When the (10-12) surface of CsFe3(SeO3)2F6 (P-3m1) (F termination above O, from the bulk band edges) is calculated with HSE06, the ionization energy is 8.74 eV.
We ran r2SCAN on the (001) surface of Zn2(BO3)(OH) (P21) (H termination above O, from the bulk band edges) and found that its ionization energy is 7.05 eV.
We ran HSE06 on the (021) surface of Sr4Fe4O11 (Cmmm) (Sr4O4 termination above O, from the bulk band edges) and found that its ionization energy is 3.90 eV.
When the (001) surface of pseudobrookite-type MgTi2O5 (half a layer of MgO termination above O, from the bulk band edges) is calculated with r2SCAN, the ionization energy is 6.35 eV.
We ran HSE06 on the (012) surface of SbAsSe3 (P21/m) (ending in half a plane of Se over As, from the bulk band edges) and found that its ionization energy is 5.65 eV.
We ran HSE06 on the (211) surface of B2 BaSe (half a layer of BaSe termination above BaSe, from the bulk band edges) and found that its ionization energy is 4.28 eV. Experiment gives BaSe (cubic, Fm-3m) an ionisation energy of 4.7 eV (298 K, photoelectric threshold).
When the (20-1) surface of Cu2Ga2TeS3 (C2) (ending in S over Ga, from the bulk band edges) is calculated with HSE06, the ionization energy is 5.80 eV.
When the (100) surface of C4H8CuN4O8 (C2/c) (H termination above CN, from the bulk band edges) is calculated with r2SCAN+rVV10, the ionization energy is 5.75 eV.
We ran r2SCAN on the (10-12) surface of In2BP3O12 (P63/m) (O (out of InO) termination above half a layer of O, half a layer of O, half a layer of O, half a layer of O, P, P, In (out of InO) and 2 O, from the bulk band edges) and found that its ionization energy is 9.66 eV.
When the (010) surface of Gd4Al4O11 (Pm) (half a layer of Gd2O termination above 2 O, from the bulk band edges) is calculated with HSE06, the ionization energy is 2.53 eV.
When the (001) surface of Cd2SnGeP4 (I-4) (half a layer of P termination above CdSn, from the bulk band edges) is calculated with HSE06, the ionization energy is 5.60 eV.
When the (100) surface of cubic perovskite KMnF3 (MnF2 termination above KF, from the bulk band edges) is calculated with HSE06, the ionization energy is 5.75 eV.
We ran HSE06 on the (110) surface of ZrVO4 (C2/m) (O termination above O and V, from the bulk band edges) and found that its ionization energy is 6.83 eV.
We ran r2SCAN on the (10-11) surface of YF3 (P-3c1) (ending in 2 F over F, from the bulk band edges) and found that its ionization energy is 10.53 eV.
When the (001) surface of MgCdSn2P4 (I-4) (half a layer of P termination above CdSn, from the bulk band edges) is calculated with HSE06, the ionization energy is 5.80 eV.
When the (102) surface of Ag2InAlSe4 (I-4) (Se termination above Ag2InAlSe2, from the bulk band edges) is calculated with r2SCAN+rVV10, the ionization energy is 5.87 eV.
We ran HSE06 on the (101) surface of C5H10ErNO8 (P21) (O (out of NO2) termination above 2 O (out of C2H5O2), half a layer of H, C, C2H5 (out of C2H5O2), NO (out of NO2) and 2 O, from the bulk band edges) (remark: 4f levels left out) and found that its ionization energy is 8.63 eV.
We ran HSE06 on the (010) surface of Sr3Al4O9 (P-1) (O termination above Al, from the bulk band edges) and found that its ionization energy is 7.38 eV.
When the (01-12) surface of skutterudite Co2Ge3S3 (R-3) (half a layer of S termination above Ge, from the bulk band edges) is calculated with r2SCAN, the ionization energy is 4.71 eV.
We ran r2SCAN+rVV10 on the (10-1) surface of KGdGeS4 (P21) (Gd termination above S, from the bulk band edges) and found that its ionization energy is 5.52 eV.
When the (010) surface of Fe3(PO4)2·8H2O (C2/m) (ending in 2 H over 2 O and 2 H, from the bulk band edges) is calculated with HSE06, the ionization energy is 4.50 eV.
We ran HSE06 on the (111) surface of CoF2 (Fm-3m) (ending in F over Co, from the bulk band edges) and found that its ionization energy is 8.21 eV.
When the (010) surface of SrNi2Fe(PO4)3 (Imma) (half a layer of O termination above half a layer of SrPO2, half a layer of O and NiO2, from the bulk band edges) is calculated with HSE06, the ionization energy is 8.39 eV.
When the (010) surface of Ag3FeF8 (P1) (ending in 2 F over 2 Ag, from the bulk band edges) is calculated with HSE06, the ionization energy is 7.29 eV.